Relaxed structures from a DFT study of (benzene)(1,3-cyclohexadiene)ruthenium adsorbed on bare Ru(0001)

They can include metastable forms and reference structures, such as a clean host or a free molecule. Learned potentials proposed many of the starting structures, and made any amorphous part.

A slab (C12H14Ru65), relaxed in r2SCAN+rVV10 with the first 32 atoms held:
91
Lattice="10.788 0 0 -5.394 9.3427 0 0 0 27" pbc="T T F"
Ru 0 1.557 5
Ru 2.697 1.557 5
Ru 5.394 1.557 5
Ru 8.091 1.557 5
Ru -1.349 3.893 5
Ru 1.349 3.893 5
Ru 4.045 3.893 5
Ru 6.743 3.893 5
Ru -2.697 6.229 5
Ru 0 6.229 5
Ru 2.697 6.229 5
Ru 5.394 6.229 5
Ru -4.045 8.564 5
Ru -1.349 8.564 5
Ru 1.349 8.564 5
Ru 4.045 8.564 5
Ru 1.349 0.779 7.126
Ru 4.045 0.779 7.126
Ru 6.743 0.779 7.126
Ru 9.44 0.779 7.126
Ru 0 3.114 7.126
Ru 2.697 3.114 7.126
Ru 5.394 3.114 7.126
Ru 8.091 3.114 7.126
Ru -1.349 5.45 7.126
Ru 1.349 5.45 7.126
Ru 4.045 5.45 7.126
Ru 6.743 5.45 7.126
Ru -2.697 7.786 7.126
Ru 0 7.786 7.126
Ru 2.697 7.786 7.126
Ru 5.394 7.786 7.126
Ru 5.404 1.558 9.241
Ru 4.047 3.888 9.225
Ru 6.762 3.895 9.229
Ru 0.009 6.222 9.248
Ru 2.708 6.23 9.245
Ru 5.405 6.218 9.246
Ru -1.335 8.575 9.228
Ru 1.36 8.563 9.246
Ru 4.042 8.569 9.214
Ru 0.011 1.548 9.255
Ru 2.691 1.553 9.263
Ru 8.094 1.563 9.251
Ru -1.344 3.884 9.25
Ru 1.358 3.887 9.251
Ru -2.693 6.235 9.258
Ru -4.045 8.555 9.268
Ru 6.748 0.747 11.286
Ru 1.332 0.812 11.346
Ru 4.071 0.775 11.28
Ru 9.426 0.79 11.289
Ru 0.003 3.105 11.297
Ru 2.67 3.097 11.296
Ru 5.378 3.114 11.301
Ru 8.123 3.109 11.306
Ru -1.303 5.452 11.295
Ru 1.325 5.452 11.283
Ru -2.543 7.753 11.316
Ru -0.009 7.79 11.287
Ru 2.698 7.809 11.284
Ru 5.273 7.76 11.306
Ru 4.01 5.478 11.407
Ru 6.802 5.486 11.404
C 6.503 4.08 13.278
Ru -4.103 8.063 13.253
C 5.179 3.499 13.389
C 4.063 4.438 13.418
H 7.349 3.415 13.502
C 4.279 5.848 13.585
H 3.082 4.033 13.68
C 6.724 5.471 13.653
H 1.389 1.516 13.805
H 3.636 0.29 13.884
H 5.076 2.555 13.916
H 3.427 6.421 13.941
H -3.105 5.639 14.13
C 5.607 6.314 14.064
C 1.502 0.566 14.328
C -2.627 9.247 14.414
H 10.214 0.261 14.769
H -1.725 7.389 14.92
C -4.968 9.222 14.953
H 5.572 6.547 15.126
C -2.618 7.995 15.05
C -3.427 7.747 16.295
C -4.728 8.566 16.293
H -3.637 6.676 16.387
H 5.206 7.942 16.567
H 0.711 0.01 17.058
H -2.814 7.995 17.171

A slab (C12H14Ru65), relaxed in r2SCAN+rVV10 with the first 32 atoms held:
91
Lattice="10.788 0 0 -5.394 9.3427 0 0 0 27" pbc="T T F"
Ru 0 1.557 5
Ru 2.697 1.557 5
Ru 5.394 1.557 5
Ru 8.091 1.557 5
Ru -1.349 3.893 5
Ru 1.349 3.893 5
Ru 4.045 3.893 5
Ru 6.743 3.893 5
Ru -2.697 6.229 5
Ru 0 6.229 5
Ru 2.697 6.229 5
Ru 5.394 6.229 5
Ru -4.045 8.564 5
Ru -1.349 8.564 5
Ru 1.349 8.564 5
Ru 4.045 8.564 5
Ru 1.349 0.779 7.126
Ru 4.045 0.779 7.126
Ru 6.743 0.779 7.126
Ru 9.44 0.779 7.126
Ru 0 3.114 7.126
Ru 2.697 3.114 7.126
Ru 5.394 3.114 7.126
Ru 8.091 3.114 7.126
Ru -1.349 5.45 7.126
Ru 1.349 5.45 7.126
Ru 4.045 5.45 7.126
Ru 6.743 5.45 7.126
Ru -2.697 7.786 7.126
Ru 0 7.786 7.126
Ru 2.697 7.786 7.126
Ru 5.394 7.786 7.126
Ru 2.706 1.547 9.243
Ru 5.384 1.55 9.247
Ru 8.105 1.558 9.23
Ru -1.339 3.891 9.243
Ru 1.359 3.891 9.243
Ru 4.05 3.884 9.248
Ru 6.748 3.892 9.245
Ru -2.688 6.222 9.232
Ru 0.011 6.216 9.202
Ru -1.357 8.563 9.246
Ru 1.359 8.559 9.247
Ru 0.014 1.553 9.254
Ru 2.697 6.228 9.263
Ru 5.402 6.223 9.251
Ru -4.028 8.562 9.257
Ru 4.045 8.555 9.256
Ru 1.332 0.793 11.296
Ru 6.726 0.77 11.282
Ru 9.466 0.789 11.289
Ru 0.013 3.078 11.285
Ru 2.7 3.109 11.297
Ru 5.385 3.131 11.283
Ru 8.108 3.082 11.269
Ru 1.367 5.439 11.29
Ru 6.709 5.448 11.3
Ru 4.043 5.451 11.297
Ru 0.016 7.805 11.296
Ru 2.693 7.782 11.334
Ru 5.35 7.801 11.284
Ru 4.11 0.771 11.352
Ru -1.328 5.42 11.375
Ru -2.728 7.791 11.426
C -3.062 6.602 13.338
C -2.15 5.463 13.379
C -0.741 5.713 13.507
Ru 0.563 8.985 13.477
H 6.999 2.348 13.614
H 6.671 6.407 13.557
C -2.563 7.931 13.618
H -2.549 4.505 13.703
H -0.125 4.86 13.78
H -3.301 8.663 13.931
H 8.628 0.449 14.101
C -0.333 6.969 14.161
C 6.73 1.52 14.266
C -1.266 8.021 14.309
H 4.645 2 14.446
C 7.647 0.479 14.564
C 5.425 1.334 14.805
H 0.379 6.79 14.957
H -1.326 8.533 15.259
C 1.735 8.76 15.348
H 2.351 7.866 15.416
C 5.332 0.913 16.259
H 4.295 0.706 16.534
C 0.836 9.038 16.529
H 0.23 8.151 16.739
H 5.635 1.764 16.88
H 1.447 9.193 17.426

A slab (C12H14Ru65), relaxed in rev-vdW-DF2 with the first 32 atoms held:
91
Lattice="10.8452 0 0 -5.4226 9.3922 0 0 0 27.1431" pbc="T T F"
Ru 0 1.565 5.026
Ru 2.711 1.565 5.026
Ru 5.423 1.565 5.026
Ru 8.134 1.565 5.026
Ru -1.356 3.914 5.026
Ru 1.356 3.914 5.026
Ru 4.066 3.914 5.026
Ru 6.779 3.914 5.026
Ru -2.711 6.262 5.026
Ru 0 6.262 5.026
Ru 2.711 6.262 5.026
Ru 5.423 6.262 5.026
Ru -4.066 8.609 5.026
Ru -1.356 8.609 5.026
Ru 1.356 8.609 5.026
Ru 4.066 8.609 5.026
Ru 1.356 0.783 7.164
Ru 4.066 0.783 7.164
Ru 6.779 0.783 7.164
Ru 9.49 0.783 7.164
Ru 0 3.131 7.164
Ru 2.711 3.131 7.164
Ru 5.423 3.131 7.164
Ru 8.134 3.131 7.164
Ru -1.356 5.479 7.164
Ru 1.356 5.479 7.164
Ru 4.066 5.479 7.164
Ru 6.779 5.479 7.164
Ru -2.711 7.827 7.164
Ru 0 7.827 7.164
Ru 2.711 7.827 7.164
Ru 5.423 7.827 7.164
Ru -0.005 1.563 9.282
Ru 2.731 1.571 9.269
Ru 5.436 1.567 9.296
Ru 8.142 1.56 9.302
Ru -1.355 3.908 9.294
Ru 1.367 3.91 9.283
Ru 4.072 3.905 9.277
Ru 6.793 3.899 9.278
Ru -2.705 6.279 9.298
Ru 0.004 6.255 9.296
Ru 2.714 6.272 9.286
Ru 5.431 6.255 9.278
Ru -4.061 8.602 9.291
Ru -1.348 8.61 9.309
Ru 1.361 8.614 9.31
Ru 4.082 8.605 9.302
Ru 1.354 0.829 11.339
Ru 4.077 0.793 11.349
Ru 0.001 3.143 11.35
Ru 2.681 3.107 11.334
Ru -1.324 5.494 11.346
Ru 1.319 5.478 11.34
Ru 6.793 0.783 11.359
Ru 9.516 0.766 11.397
Ru 8.176 3.094 11.355
Ru 5.413 3.152 11.406
Ru 4.002 5.488 11.398
Ru 6.834 5.475 11.39
Ru 0 7.82 11.357
Ru 2.676 7.842 11.354
Ru -2.668 7.851 11.392
Ru 5.444 7.806 11.48
C 5.232 3.829 13.514
C 6.538 4.451 13.532
C 4.09 4.742 13.531
C 6.716 5.865 13.528
C 4.241 6.162 13.505
C 5.573 6.812 13.482
Ru -4.468 9.049 13.507
H 7.395 3.831 13.822
H 3.127 4.34 13.866
H -3.177 6.252 13.896
H 3.402 6.773 13.853
H 3.261 1.297 14.024
H 5.126 2.877 14.047
H 0.961 2.399 14.309
H 5.587 7.575 14.358
C 2.454 0.799 14.571
C 1.178 1.416 14.733
H -2.001 8.271 14.697
C -2.894 8.828 15.002
C 0.186 0.573 15.331
H 9.994 0.92 15.28
H -3.648 7.311 16.322
C -3.52 8.406 16.318
C -4.875 9.115 16.535
H 5.171 8.379 16.717
H -2.821 8.631 17.144
H 0.582 0.363 17.435

A slab (C12H14Ru65), relaxed in vdW-DF2 with the first 32 atoms held:
91
Lattice="11.1785 0 0 -5.5893 9.6809 0 0 0 27.9774" pbc="T T F"
Ru 0 1.613 5.181
Ru 2.795 1.613 5.181
Ru 5.589 1.613 5.181
Ru 8.384 1.613 5.181
Ru -1.398 4.034 5.181
Ru 1.398 4.034 5.181
Ru 4.191 4.034 5.181
Ru 6.987 4.034 5.181
Ru -2.795 6.455 5.181
Ru 0 6.455 5.181
Ru 2.795 6.455 5.181
Ru 5.589 6.455 5.181
Ru -4.191 8.874 5.181
Ru -1.398 8.874 5.181
Ru 1.398 8.874 5.181
Ru 4.191 8.874 5.181
Ru 1.398 0.807 7.384
Ru 4.191 0.807 7.384
Ru 6.987 0.807 7.384
Ru 9.782 0.807 7.384
Ru 0 3.227 7.384
Ru 2.795 3.227 7.384
Ru 5.589 3.227 7.384
Ru 8.384 3.227 7.384
Ru -1.398 5.647 7.384
Ru 1.398 5.647 7.384
Ru 4.191 5.647 7.384
Ru 6.987 5.647 7.384
Ru -2.795 8.068 7.384
Ru 0 8.068 7.384
Ru 2.795 8.068 7.384
Ru 5.589 8.068 7.384
Ru 0 1.614 9.558
Ru 2.804 1.616 9.559
Ru 5.598 1.61 9.591
Ru 8.387 1.616 9.58
Ru -1.396 4.033 9.568
Ru 1.408 4.034 9.57
Ru 4.202 4.038 9.567
Ru 6.99 4.017 9.581
Ru 0.004 6.447 9.581
Ru 5.595 6.449 9.599
Ru -2.801 6.454 9.601
Ru 2.808 6.454 9.585
Ru -4.188 8.866 9.592
Ru -1.4 8.869 9.575
Ru 1.415 8.869 9.579
Ru 4.198 8.867 9.56
Ru 7.002 0.749 11.685
Ru 4.19 0.764 11.683
Ru 9.768 0.814 11.694
Ru 1.4 1.006 11.736
Ru 0.002 3.231 11.693
Ru 2.756 3.211 11.668
Ru 8.448 3.222 11.677
Ru -1.365 5.656 11.701
Ru 1.381 5.65 11.684
Ru 0.001 8.068 11.701
Ru 2.803 8.079 11.701
Ru 5.592 3.135 11.793
Ru 7.021 5.603 11.803
Ru 4.176 5.673 11.817
Ru -2.646 8.003 11.771
Ru 5.487 8.057 11.755
Ru -4.225 8.921 13.501
C 4.806 3.328 14.009
C 6.229 3.261 14.038
C 6.999 4.485 14.118
C 4.132 4.613 14.08
C 4.889 5.801 14.146
C 6.341 5.727 14.164
H 6.711 2.333 14.314
H 4.24 2.443 14.258
H 3.084 4.632 14.348
H 8.047 4.426 14.382
H 6.894 6.59 14.502
H 4.418 6.719 14.468
H 0.162 1.195 15.062
C 1.037 0.629 15.358
H -1.768 8.515 15.503
H 2.222 2.453 15.569
C 2.236 1.38 15.729
C -4.674 8.949 15.723
H 5.504 8.53 15.804
C 3.325 0.774 16.255
C -2.207 8.95 16.414
H 4.203 1.352 16.52
H -3.576 7.256 16.548
C -3.616 8.344 16.646
H -1.541 8.673 17.236
H -3.926 8.547 17.682
